Q: What does DFT (PBE) give for the neutral point defect V_O (next to 2 Al, 1 In and 1 Mn) in MnInAlO4 (Imma, No. 74) (calculated in a cell of 28 atoms) (remark: not the ground state)?
A: The computed widest band gap in the vicinity of the Fermi level is 1.199 eV and the computed HOMO-LUMO gap is 1.199 eV.

Q: What does r2SCAN meta-GGA give for the neutral point defect V_Zn in Cu2ZnSnS4 (copper zinc tin sulfide) (I-4, No. 82) (calculated in a cell of 32 atoms) (remark: doubtful: the moment doesn't fit the electron count, so bands are partly filled on this k-mesh)?
A: The computed widest band gap in the vicinity of the Fermi level is 0.677 eV and the computed HOMO-LUMO gap is 0.000 eV.